DFT results

Crystal & Space group & System & Functional & Average DOS within approximately ±0.4 eV of the Fermi level [states/eV per atom] \\
\hline
Ca3Ni2Zn2Sb4 & P-3m1 & Hg substituting for Zn, 1 in 6 & PBEsol & 0.537 \\
In8N3As5 & I-4m2, No. 119 & Te_{As} defect (site 2 of 2), 1 of 10 replaced & PBEsol & 0.140 \\